formula & space group & case & method & remark & result & lab value \\
\hline
CdO & F-43m & - & TASK & - & theoretical band gap 0.85 eV & CdO (Fm-3m): optical gap 2.29 eV (polycrystal, direct, Burstein-shifted, electron concentration 0.9 to 1.6e20 cm-3, photocurrent quantum yield spectra) \\
Ti$_{2}$Zr$_{3}$Al & P4/mmm & - & PBEsol & - & lowest optical phonon at the zone centre (negative if imaginary) 78.53 cm⁻¹ & - \\
Ba2OsH6 & Fm-3m & - & revTPSS & - & volume 14.2 Å³ per atom & - \\
MgRbN$_{3}$O$_{6}$ & R3 & - & r²SCAN & - & volume 12.6 Å³ per atom & - \\
8H-zinc(II) sulfide & - & -3.6% biaxial strain in the (10-10) plane, other dimensions held & PBEsol & - & energy relative to the unstrained cell 30.74 meV/atom; mean in-plane stress, positive in tension -7.663 GPa & - \\
Ga$_{2}$InLuN$_{4}$ & I$\bar{4}$ & - & vdW-DF-cx & - & volume 13.6 Å³ per atom & - \\
AlCu$_{2}$Ca & R$\bar{3}$m & - & WC & - & volume 19.0 Å³ per atom & - \\
Al$_{2}$GaAs$_{2}$Sb & I$\bar{4}$m2 & at 6 GPa & PBEsol & - & lowest optical phonon at the zone centre (negative if imaginary) 51.74 cm⁻¹; mean lattice thermal conductivity at 300 K 19.07 W/(m K); lattice thermal conductivity across the c axis at 300 K 21.55 W/(m K); mean lattice thermal conductivity at 300 K with a single isotope of each element 19.29 W/(m K) & - \\
CuAu$_{2}$Pd$_{5}$ & I4/mmm & - & HSE06 & - & formation energy -0.13 eV per atom & - \\
NiSnGe & F-43m & - & MACE-MPA-0 (machine-learned potential) & - & volume 18.4 Å³ per atom & - \\
Sr2PtH4 & I4/mmm & - & PBEsol & without LO-TO splitting & highest zone-center phonon 1990 cm⁻¹ & - \\
AlSiCN & P3m1 & +3% biaxial strain in the (11-20) plane & r²SCAN & - & energy relative to the unstrained cell 28.16 meV/atom; mean in-plane stress, positive in tension 14.14 GPa & - \\
AgKO$_{2}$ & C2/c & +1.5% biaxial strain in the (001) plane, other dimensions held & PBEsol & - & energy relative to the unstrained cell 1.470 meV/atom; mean in-plane stress, positive in tension 0.771 GPa & - \\
SnHfSe$_{4}$ & C2/m & - & rVV10 & without LO-TO splitting & highest zone-center phonon 210 cm⁻¹ & - \\
IrMoGe & F$\bar{4}$3m & on the lattice of TiIrGe & LDA (VWN) & - & density of states within about 0.2 eV of the Fermi level 0.802 states/eV per atom; mean Fermi velocity 3.485 10⁵ m/s & - \\
Ag$_{2}$YSi$_{2}$ & I4/mmm & - & PBEsol & - & bulk modulus 113 GPa & - \\
Sc$_{6}$As$_{3}$TeSe$_{2}$ & C2/m & - & SevenNet-0 (machine-learned potential) & - & volume 21.5 Å³ per atom & - \\
V2AuC & R-3m & - & PBEsol & - & formation energy -0.45 eV per atom & - \\
IrMg$_{2}$Si$_{2}$ & P4/mbm & - & PET-OMAD-S (machine-learned potential) & - & lowest optical phonon at the zone centre (negative if imaginary) 45.71 cm⁻¹ & - \\
calcia & P6$_{3}$/mmc & +1.5% biaxial strain in the (0001) plane, other dimensions held & LDA & - & energy relative to the unstrained cell 5.620 meV/atom; mean in-plane stress, positive in tension 4.470 GPa & - \\
Ta$_{2}$BaF$_{6}$ & P$\bar{3}$1m & - & optPBE-vdW & - & volume 15.4 Å³ per atom & - \\
TaSc$_{2}$LiO$_{6}$ & R3 & +0.75% biaxial strain in the (0001) plane & PBEsol & - & volume 11.5 Å³ per atom & - \\
W$_{3}$Ta$_{4}$ & I4/mmm & - & MS-PBEl & - & volume 16.7 Å³ per atom & - \\
PtPd$_{2}$V & P4/mmm & -0.8% biaxial strain in the (100) plane & HSE06 & - & theoretical band gap 0.00 eV & - \\